Simulation summary

We ran PBEsol + Landauer transport on Si solute at the Σ5 (210)[001] STGB in bcc Mo (substitutional at Mo site, 1.13 solute atoms/nm²) (remark: the same calculation in r2SCAN missed its lab check on pure metals' clean boundaries; may not be converged) and found that its excess specific resistance relative to the clean boundary is -0.006 fΩ m², its areal resistance is 0.901 fΩ m², its mean electron reflectance is 53.0 % and its G/A (Landauer) is 0.5883 ×10¹⁵ S/m².
When C at the Σ7 STGB (boundary plane (21-30), tilt axis [0001]) in hcp Ru (interstitial occupancy, solute areal density of 3.28×10¹⁴ cm⁻²) is calculated with PBEsol + Landauer transport (remark: the same calculation in r2SCAN missed its lab check on pure metals' clean boundaries; may not be converged), the excess specific resistance relative to the clean boundary is 0.108 fΩ m², the areal resistance is 0.687 fΩ m², the mean electron reflectance is 50.0 % and the G/A (Landauer) is 0.7279 ×10¹⁵ S/m².
We ran PBEsol + Landauer transport on C at the [1-10]-tilt Σ11 (113) symmetric grain boundary in fcc Rh (interstitial occupancy, solute areal density of 8.35×10¹⁴ cm⁻²) (remark: the same calculation in r2SCAN missed its lab check on pure metals' clean boundaries) and found that its excess specific resistance relative to the clean boundary is 0.23 fΩ m², its areal resistance is 0.431 fΩ m², its mean electron reflectance is 50.2 % and its G/A (Landauer) is 1.165 ×10¹⁵ S/m².
We ran r2SCAN + Landauer transport on Mn substituting for Al at the Σ3 (112)[1-10] symmetric tilt grain boundary in CsCl-type NiAl (2.49 at/nm² of solute) (remark: this method missed its lab check on pure metals' clean boundaries; the functionals differ widely on the added resistance; what a magnetic solute adds depends strongly on the functional; may not be converged) and found that its excess specific resistance relative to the clean boundary is 0.081 fΩ m², its areal resistance is 0.371 fΩ m², its mean electron reflectance is 28.0 % and its G/A (Landauer) is 0.7539 ×10¹⁵ S/m².